DFT results

| Compound | Symmetry | experimental value | Method | Result |
|---|---|---|---|---|
| Lu-Ni-In compound LuNiIn2 | #63 | - | DFT-r2SCAN | density 9.70 g/cm3; cohesive energy 3.92 eV per atom; density of states at the Fermi level 0.37 per eV per atom |
| C1 Cl2 Cr2 | #164 | - | r²SCAN+rVV10 | density 4.24 g/cm3; E_compound − E_competing phases 4 meV/atom; cohesive energy 4.44 eV per atom |
| strontium tantalum vanadium oxide (SrTa2V2O11) | #8 | - | DFT-HSE06 | theoretical energy band gap 4.22 eV |
| thallium cadmium fluoride (Tl4CdF6) | #139 | - | HSEsol | theoretical E_g^dir 4.07 eV; density 8.01 g/cm3; E_compound − E_competing phases 22 meV/atom |
| vanadium(III) oxide hydroxide | #31 | VO(OH) (montroseite, Pnma): density = 4 g/cm³ | DFT-r2SCAN | density 4.27 g/cm3; E_compound − E_competing phases 12 meV/atom; cohesive energy 5.23 eV per atom |
| Ra2MgTeO6 | P63mc | - | G₀W₀@r²SCAN (with r²SCAN's spin-orbit coupling added) | theoretical spin-orbit-corrected G0W0 minimum direct gap 5.18 eV; theoretical difference between the direct and fundamental band gaps (G0W0+SOC) 0.00 eV |
| Ba1 F1 Ru1 Sb1 | #129 | - | DFT-r2SCAN | density 6.88 g/cm3; E_compound − E_competing phases 7 meV/atom; cohesive energy 4.86 eV per atom; density of states at the Fermi level 0.20 per eV per atom |
| Nb-Ni-Be compound Nb3Ni20Be6 | #225 | - | DFT-r2SCAN | formation energy -0.23 eV per atom |
| nickel iridium beryllium boride (Ni2Ir2Be3B) | #65 | - | DFT-PBE | density 11.44 g/cm3; E_compound − E_competing phases 53 meV/atom; cohesive energy 5.65 eV per atom; density of states at the Fermi level 0.17 per eV per atom |
| tantalum niobium boride (Ta2NbB4) | #71 | - | DFT-PBE | formation energy -0.80 eV per atom |
| Yb-Ga compound YbGa2 | #194 | - | DFT-r2SCAN | shear modulus 51 GPa; E 120 GPa |
| Rb2ZnSiS4 | C2 | - | DFT-HSE06 | theoretical energy band gap 4.48 eV |